Formula; Case; Functional; Remark; Result
InGaZnO₄ (amorphous, low density, 5.24 g/cm³); "O atom (bonded to 4 In; 3.54 Å from the defect) at an O vacancy (charge 0; the missing O was bonded to 1 In, 1 Ga and 1 Zn; nearest metals Ga at 1.5 Å, In at 1.9 Å, Zn at 3.0 Å, Zn at 3.4 Å and Zn at 3.7 Å)"; r2SCAN meta-GGA; "not checked against measurements; a learned potential made the glass; with the core hole its sign may differ"; "initial-state O 1s binding-energy shift (relative to its element's mean in the defect-free film) -0.20 eV; initial-state O 1s binding-energy shift (relative to the same atom without the defect) -0.02 eV"
α-quartz SiO₂; copper at an interstitial site (Cuᵢ), charge 0, spin 1/2, about C2 symmetry, nucleus: O with 2 Si at 1.60 to 1.71 Å, 2.5 Å from the atom with the most spin, mean of 2 alike; r²SCAN on HSE06 geometries; this charge is never the stable one; "quadrupole coupling eQVzz/h of ¹⁷O -4.43 MHz; net spin on the atom (in its Voronoi cell) 0.154 electrons"